Relaxed structures from a DFT study of Ta(NMe2)5 adsorbed on fluorinated rutile SnO2(110), with 4.7 terminal F and 4.7 bridging F per nm²

They can include metastable forms and reference structures, such as a clean host or a free molecule. Learned potentials proposed many of the starting structures, and made any amorphous part.

A slab (C10F24H30N5O84Sn48Ta), relaxed in r2SCAN+rVV10 with the first 78 atoms held:
202
Lattice="11.7086 0 0 4.0184 10.9974 0 0 0 38" pbc="T T F"
F 2.622 1.834 5.001
F 5.241 3.667 5.001
F 7.865 5.499 5.001
F 10.487 7.33 5.001
F 13.108 9.16 5.001
F 4.019 10.996 5
F 7.162 0.92 5.77
F 9.783 2.751 5.77
F 12.404 4.586 5.769
F 3.317 6.419 5.77
F 5.939 8.251 5.77
F 8.559 10.085 5.769
Sn 11.705 0.003 6.897
Sn 2.618 1.837 6.897
Sn 5.239 3.67 6.898
Sn 7.86 5.502 6.898
Sn 10.481 7.336 6.897
Sn 13.102 9.168 6.897
O 9.626 0.186 7.003
O 4.697 1.655 7.011
O 12.247 2.019 7.004
O 7.318 3.487 7.01
O 3.159 3.853 7.006
O 9.939 5.321 7.011
O 5.781 5.686 7.006
O 12.559 7.154 7.012
O 8.402 7.519 7.005
O 3.473 8.987 7.01
O 11.023 9.352 7.005
O 6.094 10.82 7.011
Sn 5.851 0.004 7.1
Sn 8.472 1.837 7.101
Sn 11.093 3.67 7.098
Sn 13.714 5.503 7.1
Sn 4.627 7.336 7.1
Sn 7.248 9.169 7.099
O 7.161 0.921 8.353
O 9.782 2.755 8.352
O 12.402 4.587 8.352
O 3.316 6.42 8.352
O 5.937 8.254 8.352
O 8.558 10.087 8.352
O 11.704 0.006 8.982
O 2.617 1.838 8.983
O 5.239 3.671 8.984
O 7.86 5.503 8.984
O 10.481 7.336 8.983
O 13.102 9.17 8.983
Sn 1.308 0.92 10.277
Sn 3.929 2.753 10.277
Sn 6.55 4.586 10.278
Sn 9.171 6.419 10.278
Sn 11.792 8.252 10.277
Sn 14.413 10.085 10.277
O 9.217 0.771 10.363
Sn 7.162 0.921 10.416
O 5.106 1.071 10.364
O 11.839 2.604 10.364
Sn 9.783 2.753 10.415
O 7.727 2.903 10.363
O 2.751 4.437 10.364
Sn 12.404 4.586 10.414
O 10.348 4.736 10.364
O 5.373 6.27 10.362
Sn 3.317 6.42 10.415
O 12.969 6.569 10.362
O 7.994 8.103 10.363
Sn 5.938 8.252 10.415
O 3.882 8.402 10.363
O 10.614 9.936 10.362
Sn 8.559 10.085 10.415
O 6.503 10.235 10.362
O 11.706 0.004 11.594
O 2.618 1.837 11.595
O 5.239 3.671 11.595
O 7.86 5.504 11.595
O 10.482 7.336 11.595
O 13.102 9.169 11.594
O 7.162 0.92 12.469
O 9.781 2.753 12.47
O 12.405 4.589 12.466
O 3.316 6.42 12.468
O 5.936 8.25 12.466
O 8.56 10.086 12.469
Sn 11.703 0.006 13.625
Sn 2.62 1.837 13.624
Sn 5.238 3.671 13.628
Sn 7.858 5.5 13.624
Sn 10.482 7.339 13.621
Sn 13.103 9.17 13.625
O 9.646 0.155 13.717
O 4.676 1.688 13.717
O 12.272 1.987 13.725
O 7.292 3.517 13.713
O 3.184 3.818 13.725
O 9.915 5.356 13.726
O 5.803 5.651 13.723
O 12.537 7.19 13.724
O 8.424 7.483 13.725
O 3.448 9.022 13.721
O 11.049 9.323 13.716
O 6.069 10.852 13.724
Sn 5.858 0.01 13.775
Sn 8.465 1.833 13.777
Sn 11.094 3.672 13.774
Sn 13.715 5.504 13.78
Sn 4.625 7.336 13.78
Sn 7.246 9.167 13.772
O 7.159 0.924 15.127
O 9.772 2.744 15.095
O 12.404 4.584 15.095
O 3.316 6.421 15.099
O 5.933 8.258 15.095
O 8.568 10.096 15.09
O 11.683 0.021 15.716
O 2.639 1.82 15.714
O 5.253 3.646 15.725
O 7.86 5.467 15.709
O 10.477 7.368 15.705
O 13.094 9.194 15.72
Sn 1.307 0.921 16.939
Sn 9.17 6.419 16.917
Sn 11.798 8.251 16.944
Sn 3.922 2.756 16.956
Sn 6.543 4.589 16.962
Sn 14.417 10.085 16.958
O 11.858 2.569 17.099
Sn 9.789 2.763 17.144
O 2.77 4.407 17.103
O 10.326 4.772 17.071
O 5.393 6.235 17.112
O 12.944 6.605 17.105
O 8.013 8.066 17.056
O 3.861 8.435 17.107
Sn 8.553 10.072 17.135
O 6.484 10.272 17.107
O 9.22 0.739 17.209
Sn 7.157 0.925 17.222
O 5.093 1.098 17.206
O 7.69 2.921 17.198
Sn 12.403 4.588 17.17
Sn 3.315 6.421 17.175
Sn 5.937 8.251 17.17
O 10.655 9.921 17.185
F 2.591 1.854 18.308
F 5.213 3.669 18.326
F 7.876 5.536 18.292
F 10.471 7.32 18.291
F 13.117 9.16 18.325
F 4.035 10.992 18.311
F 9.81 2.836 19.071
F 12.376 4.592 19.091
F 3.307 6.426 19.096
F 5.97 8.254 19.091
F 8.567 9.95 19.06
F 7.133 0.926 19.308
H 10.548 9.49 19.729
H 7.922 3.471 19.873
H 3.576 0.581 20.146
H 6.518 4.571 20.076
H 10.714 1.091 20.204
H 4.592 2.036 20.222
H 11.801 8.268 20.184
H 13.575 10.745 20.19
C 11.041 8.969 20.542
C 7.281 3.977 20.591
C 10.059 0.478 20.825
C 4.132 1.243 20.809
H 10.278 8.358 21.045
H 7.902 4.693 21.148
H 10.196 3.087 21.299
H 8.264 9.61 21.299
N 9.097 1.314 21.509
H 3.414 1.705 21.504
N 6.653 3.037 21.488
N 11.613 9.895 21.472
H 14.712 10.929 21.539
N 5.136 0.499 21.557
Ta 7.082 1.08 21.63
H 4.941 4.234 21.719
H 13.22 8.628 21.894
C 9.771 2.464 22.095
C 8.563 10.293 22.103
C 5.685 3.708 22.333
C 12.475 9.236 22.419
H 10.598 2.145 22.744
H 9.078 3.064 22.686
H 7.655 10.536 22.671
H 9.261 9.783 22.77
H 5.163 3.004 22.978
H 6.18 4.461 22.961
H 11.881 8.545 23.035
H 12.974 9.95 23.065
N 7.051 0.947 23.63
H 9.139 0.893 23.933
H 4.959 1.033 23.884
C 8.216 0.922 24.502
C 5.865 0.956 24.474
H 5.813 0.041 25.08
H 8.233 1.809 25.149
H 8.181 0.045 25.163
H 5.905 1.802 25.173

A slab (C10F24H30N5O84Sn48Ta, net moment 2 μB), relaxed in r2SCAN+rVV10 with the first 78 atoms held:
202
Lattice="11.7086 0 0 4.0184 10.9974 0 0 0 38" pbc="T T F"
F 2.622 1.834 5.001
F 5.241 3.667 5.001
F 7.865 5.499 5.001
F 10.487 7.33 5.001
F 13.108 9.16 5.001
F 4.019 10.996 5
F 7.162 0.92 5.77
F 9.783 2.751 5.77
F 12.404 4.586 5.769
F 3.317 6.419 5.77
F 5.939 8.251 5.77
F 8.559 10.085 5.769
Sn 11.705 0.003 6.897
Sn 2.618 1.837 6.897
Sn 5.239 3.67 6.898
Sn 7.86 5.502 6.898
Sn 10.481 7.336 6.897
Sn 13.102 9.168 6.897
O 9.626 0.186 7.003
O 4.697 1.655 7.011
O 12.247 2.019 7.004
O 7.318 3.487 7.01
O 3.159 3.853 7.006
O 9.939 5.321 7.011
O 5.781 5.686 7.006
O 12.559 7.154 7.012
O 8.402 7.519 7.005
O 3.473 8.987 7.01
O 11.023 9.352 7.005
O 6.094 10.82 7.011
Sn 5.851 0.004 7.1
Sn 8.472 1.837 7.101
Sn 11.093 3.67 7.098
Sn 13.714 5.503 7.1
Sn 4.627 7.336 7.1
Sn 7.248 9.169 7.099
O 7.161 0.921 8.353
O 9.782 2.755 8.352
O 12.402 4.587 8.352
O 3.316 6.42 8.352
O 5.937 8.254 8.352
O 8.558 10.087 8.352
O 11.704 0.006 8.982
O 2.617 1.838 8.983
O 5.239 3.671 8.984
O 7.86 5.503 8.984
O 10.481 7.336 8.983
O 13.102 9.17 8.983
Sn 1.308 0.92 10.277
Sn 3.929 2.753 10.277
Sn 6.55 4.586 10.278
Sn 9.171 6.419 10.278
Sn 11.792 8.252 10.277
Sn 14.413 10.085 10.277
O 9.217 0.771 10.363
Sn 7.162 0.921 10.416
O 5.106 1.071 10.364
O 11.839 2.604 10.364
Sn 9.783 2.753 10.415
O 7.727 2.903 10.363
O 2.751 4.437 10.364
Sn 12.404 4.586 10.414
O 10.348 4.736 10.364
O 5.373 6.27 10.362
Sn 3.317 6.42 10.415
O 12.969 6.569 10.362
O 7.994 8.103 10.363
Sn 5.938 8.252 10.415
O 3.882 8.402 10.363
O 10.614 9.936 10.362
Sn 8.559 10.085 10.415
O 6.503 10.235 10.362
O 11.706 0.004 11.594
O 2.618 1.837 11.595
O 5.239 3.671 11.595
O 7.86 5.504 11.595
O 10.482 7.336 11.595
O 13.102 9.169 11.594
O 7.161 0.922 12.467
O 9.783 2.755 12.469
O 12.406 4.589 12.467
O 3.317 6.42 12.469
O 5.935 8.251 12.467
O 8.558 10.085 12.469
Sn 11.702 0.005 13.625
Sn 2.621 1.837 13.625
Sn 5.238 3.67 13.627
Sn 7.86 5.501 13.622
Sn 10.482 7.339 13.623
Sn 13.103 9.169 13.627
O 9.645 0.154 13.714
O 4.678 1.688 13.716
O 12.272 1.987 13.728
O 7.293 3.517 13.72
O 3.184 3.819 13.726
O 9.916 5.355 13.728
O 5.805 5.649 13.727
O 12.537 7.19 13.727
O 8.425 7.484 13.728
O 3.448 9.021 13.728
O 11.048 9.323 13.717
O 6.069 10.852 13.73
Sn 5.856 0.008 13.771
Sn 8.467 1.833 13.77
Sn 11.097 3.672 13.774
Sn 13.715 5.505 13.782
Sn 4.626 7.334 13.782
Sn 7.245 9.167 13.775
O 7.163 0.919 15.121
O 9.77 2.744 15.094
O 12.401 4.589 15.099
O 3.317 6.419 15.103
O 5.942 8.247 15.098
O 8.573 10.093 15.094
O 11.672 0.024 15.716
O 2.647 1.824 15.716
O 5.253 3.647 15.725
O 7.867 5.475 15.712
O 10.476 7.366 15.712
O 13.085 9.196 15.727
Sn 1.308 0.922 16.931
Sn 6.546 4.592 16.949
Sn 9.171 6.421 16.927
Sn 3.925 2.761 16.964
Sn 11.795 8.248 16.956
Sn 14.416 10.08 16.964
O 11.865 2.574 17.084
Sn 9.796 2.752 17.14
O 2.772 4.404 17.121
O 10.315 4.763 17.103
O 5.395 6.24 17.107
O 12.947 6.6 17.106
O 8.025 8.075 17.107
O 3.859 8.436 17.116
Sn 8.543 10.089 17.141
O 6.474 10.265 17.067
O 9.216 0.73 17.206
Sn 7.161 0.918 17.202
O 5.109 1.115 17.199
O 7.698 2.919 17.218
Sn 12.402 4.59 17.175
Sn 3.317 6.42 17.179
Sn 5.938 8.252 17.174
O 10.64 9.918 17.222
F 0.022 0.012 18.306
F 2.605 1.829 18.311
F 5.243 3.694 18.331
F 7.851 5.537 18.304
F 10.492 7.29 18.301
F 13.099 9.149 18.335
F 9.869 2.73 19.074
F 12.365 4.575 19.099
F 3.315 6.424 19.101
F 5.965 8.27 19.096
F 8.437 10.129 19.067
F 7.16 0.915 19.336
H 9.883 0.813 20.006
H 6.955 3.512 20.027
H 4.508 1.002 20.053
H 8.571 4.279 20.109
H 9.632 8.535 20.09
H 11.323 9.09 20.116
H 14.371 10.093 20.142
H 4.179 2.75 20.208
C 7.781 3.791 20.677
C 10.446 8.883 20.726
C 14.072 10.989 20.697
C 4.36 1.819 20.755
H 10.269 3.298 21.244
H 10.912 0.247 21.337
H 3.446 1.613 21.329
H 7.998 9.592 21.258
N 8.305 2.639 21.358
H 7.409 4.518 21.413
H 10.699 8.071 21.422
N 10.027 10.066 21.449
Ta 7.127 0.754 21.541
N 12.892 10.704 21.486
N 5.5 1.974 21.647
H 13.262 8.638 21.611
H 5.18 4.042 21.864
C 9.559 2.94 21.998
C 8.723 9.847 22.04
C 13.11 9.501 22.273
H 9.97 2.069 22.495
C 5.305 3.142 22.48
H 8.375 10.73 22.568
H 9.42 3.748 22.73
H 8.764 9.005 22.746
H 12.261 9.297 22.925
H 14.016 9.592 22.886
H 4.388 3.045 23.076
H 6.149 3.29 23.154
N 7.265 0.857 23.565
H 9.351 0.634 23.73
H 5.197 1.014 23.936
C 8.481 0.808 24.353
C 6.132 0.905 24.473
H 8.623 1.747 24.906
H 8.424 0.003 25.098
H 10.108 10.978 25.066
H 6.23 1.738 25.182

A slab (C10F24H30N5O84Sn48Ta, net moment 2 μB), relaxed in r2SCAN+rVV10 with the first 78 atoms held:
202
Lattice="11.7086 0 0 4.0184 10.9974 0 0 0 38" pbc="T T F"
F 2.622 1.834 5.001
F 5.241 3.667 5.001
F 7.865 5.499 5.001
F 10.487 7.33 5.001
F 13.108 9.16 5.001
F 4.019 10.996 5
F 7.162 0.92 5.77
F 9.783 2.751 5.77
F 12.404 4.586 5.769
F 3.317 6.419 5.77
F 5.939 8.251 5.77
F 8.559 10.085 5.769
Sn 11.705 0.003 6.897
Sn 2.618 1.837 6.897
Sn 5.239 3.67 6.898
Sn 7.86 5.502 6.898
Sn 10.481 7.336 6.897
Sn 13.102 9.168 6.897
O 9.626 0.186 7.003
O 4.697 1.655 7.011
O 12.247 2.019 7.004
O 7.318 3.487 7.01
O 3.159 3.853 7.006
O 9.939 5.321 7.011
O 5.781 5.686 7.006
O 12.559 7.154 7.012
O 8.402 7.519 7.005
O 3.473 8.987 7.01
O 11.023 9.352 7.005
O 6.094 10.82 7.011
Sn 5.851 0.004 7.1
Sn 8.472 1.837 7.101
Sn 11.093 3.67 7.098
Sn 13.714 5.503 7.1
Sn 4.627 7.336 7.1
Sn 7.248 9.169 7.099
O 7.161 0.921 8.353
O 9.782 2.755 8.352
O 12.402 4.587 8.352
O 3.316 6.42 8.352
O 5.937 8.254 8.352
O 8.558 10.087 8.352
O 11.704 0.006 8.982
O 2.617 1.838 8.983
O 5.239 3.671 8.984
O 7.86 5.503 8.984
O 10.481 7.336 8.983
O 13.102 9.17 8.983
Sn 1.308 0.92 10.277
Sn 3.929 2.753 10.277
Sn 6.55 4.586 10.278
Sn 9.171 6.419 10.278
Sn 11.792 8.252 10.277
Sn 14.413 10.085 10.277
O 9.217 0.771 10.363
Sn 7.162 0.921 10.416
O 5.106 1.071 10.364
O 11.839 2.604 10.364
Sn 9.783 2.753 10.415
O 7.727 2.903 10.363
O 2.751 4.437 10.364
Sn 12.404 4.586 10.414
O 10.348 4.736 10.364
O 5.373 6.27 10.362
Sn 3.317 6.42 10.415
O 12.969 6.569 10.362
O 7.994 8.103 10.363
Sn 5.938 8.252 10.415
O 3.882 8.402 10.363
O 10.614 9.936 10.362
Sn 8.559 10.085 10.415
O 6.503 10.235 10.362
O 11.706 0.004 11.594
O 2.618 1.837 11.595
O 5.239 3.671 11.595
O 7.86 5.504 11.595
O 10.482 7.336 11.595
O 13.102 9.169 11.594
O 7.163 0.919 12.466
O 9.784 2.753 12.466
O 12.403 4.588 12.465
O 3.317 6.423 12.466
O 5.938 8.254 12.467
O 8.559 10.084 12.466
Sn 11.708 0.007 13.624
Sn 2.62 1.839 13.627
Sn 5.239 3.671 13.629
Sn 7.858 5.503 13.628
Sn 10.479 7.335 13.624
Sn 13.103 9.17 13.621
O 9.651 0.155 13.715
O 4.675 1.689 13.715
O 12.273 1.989 13.715
O 7.294 3.521 13.713
O 3.184 3.821 13.714
O 9.914 5.354 13.714
O 5.803 5.653 13.716
O 12.536 7.188 13.717
O 8.424 7.485 13.717
O 3.45 9.022 13.714
O 11.047 9.317 13.717
O 6.073 10.855 13.715
Sn 5.851 0.004 13.774
Sn 8.473 1.838 13.774
Sn 11.093 3.671 13.775
Sn 13.715 5.504 13.772
Sn 4.628 7.338 13.776
Sn 7.248 9.17 13.779
O 7.163 0.921 15.09
O 9.78 2.757 15.093
O 12.404 4.59 15.091
O 3.314 6.423 15.091
O 5.936 8.254 15.098
O 8.56 10.086 15.095
O 0.005 0.008 15.707
O 2.626 1.843 15.713
O 5.24 3.672 15.718
O 7.856 5.498 15.716
O 10.474 7.332 15.708
O 13.107 9.171 15.704
Sn 1.315 0.926 16.945
Sn 9.164 6.419 16.949
Sn 11.789 8.253 16.924
Sn 14.419 10.09 16.934
Sn 3.932 2.756 16.959
Sn 6.547 4.587 16.961
O 9.245 0.741 17.107
O 5.089 1.103 17.116
O 11.859 2.571 17.101
O 7.7 2.932 17.113
O 2.775 4.409 17.104
O 10.328 4.774 17.108
O 5.393 6.242 17.116
O 12.941 6.603 17.119
O 8.012 8.07 17.112
O 3.854 8.436 17.106
O 10.64 9.902 17.097
O 6.486 10.27 17.105
Sn 7.163 0.92 17.157
Sn 9.781 2.761 17.165
Sn 12.406 4.582 17.16
Sn 3.317 6.42 17.159
Sn 5.936 8.258 17.173
Sn 8.56 10.085 17.167
F 0.014 0.003 18.296
F 2.618 1.841 18.311
F 5.238 3.672 18.319
F 7.862 5.503 18.315
F 10.474 7.349 18.304
F 13.097 9.177 18.296
F 7.193 0.872 19.09
F 9.768 2.768 19.089
F 12.413 4.565 19.088
F 3.295 6.428 19.089
F 5.908 8.277 19.099
F 8.582 10.074 19.092
H 9.517 0.36 19.792
H 12.996 6.51 20.149
H 12.289 8.142 20.157
H 14.693 10.164 20.443
H 11.301 6.724 20.59
C 10.111 0.073 20.662
C 12.298 7.178 20.665
H 10.89 10.23 20.795
H 10.811 0.894 20.855
H 9.914 8.748 20.908
H 4.594 7.865 21.086
H 7.903 1.382 21.192
C 10.277 9.625 21.46
H 3.285 6.801 21.579
H 9.38 10.2 21.724
N 13.246 10.864 21.805
C 3.999 7.534 21.944
N 12.676 7.35 22.042
C 8.45 1.068 22.086
H 4.911 9.98 22.148
H 13.194 5.348 22.337
H 9.116 1.889 22.38
N 3.323 8.654 22.576
H 4.682 7.045 22.653
N 10.994 9.241 22.662
C 12.611 6.14 22.822
Ta 13.126 9.196 22.815
H 7.735 0.892 22.892
H 11.575 5.78 22.887
H 9.781 7.543 22.984
C 4.302 9.652 22.999
H 15.524 10.53 23.431
C 10.16 8.425 23.518
H 12.995 6.304 23.831
H 9.28 8.999 23.837
H 4.98 9.231 23.754
H 10.707 8.098 24.402
N 13.097 9.404 24.786
H 11.473 10.744 24.805
H 3.023 8.14 25.168
C 12.197 10.303 25.489
C 14.037 8.784 25.705
H 8.734 0.117 25.978
H 14.616 9.544 26.248
H 11.642 9.764 26.269
H 13.506 8.18 26.453
